DFT results

We ran SevenNet-l3i5+D3(BJ) (machine-learned potential) on orthorhombic ordered Ba0.5Sr0.5ZrO3 in Pmm2 and found that its Hill shear modulus is 77.76 GPa, its Young's modulus E in the Hill approximation is 198.4 GPa, its isotropic Poisson ratio (VRH) is 0.276, its isotropic aggregate VP is 6.684 km s⁻¹, its polycrystalline shear wave velocity is 3.720 km s⁻¹ and its θD from the mean sound velocity is 501.4 K.

We ran MACE-MPA-0 (machine-learned potential) on monoclinic Lu4AsSb2Bi in P2/m and found that its Hill shear modulus is 38.89 GPa, its Young's modulus E in the Hill approximation is 97.21 GPa, its isotropic Poisson ratio (VRH) is 0.250, its isotropic aggregate VP is 3.532 km s⁻¹, its polycrystalline shear wave velocity is 2.040 km s⁻¹ and its θD from the mean sound velocity is 224.0 K.